DFT results

Within DFT-r2SCAN, YRhH6 [R-3m] is found to have a crystallographic density D$_{x}$ of 5.00 g cm⁻³ and an E$_{coh}$ per atom of 3.40 eV atom⁻¹. Within r2SCAN+rVV10, CaSn$_{2}$As$_{2}$ [R$\bar{3}$m, No. 166] is found to have a crystallographic density D$_{x}$ of 5.47 g cm⁻³, a formation energy with respect to competing phases of -50 meV per atom, an E$_{coh}$ per atom of 3.68 eV atom⁻¹ and a D(E$_{F}$) of 0.06 per eV per atom.